DFT results

Q: What does r²SCAN give for interstitial F at the threading edge (a-type) dislocation in GaN (P63mc) (Burgers vector 1/3⟨11-20⟩, line along [0001], glide plane (1-100), core structure: 5/7 ring, one defect per 10.4 Å of line) (remark: not checked against measurements)?
A: The (+1/0) transition level above the bulk valence band maximum for the defect at the dislocation core is 1.59 eV, the (0/-2) transition level above the bulk valence band maximum for the defect at the dislocation core is 1.80 eV, the ε(+3/+2) − E$_{VBM}$ in the bulk is 0.02 eV and the ε(+2/-1) − E$_{VBM}$ in the bulk is 0.34 eV.

Task: estimate the HISS result for low-density a-InGaZnO$_4$ (4.75 g/cm³) with interstitial O (at a site where it rests at charge 0 as a peroxide ion, with O bonded to Zn at 2.01 Å, In at 2.25 Å, and O bonded to Ga at 1.90 Å, In at 2.27 Å, Fermi level at the conduction band minimum, against ½O2) (remark: a learned potential made the glass; not checked against measurements, and a related check on crystals missed; one site in one model).
Answer: formation energy of the defect in the 0 charge state 0.63 eV and formation energy of the defect in the -2 charge state -1.99 eV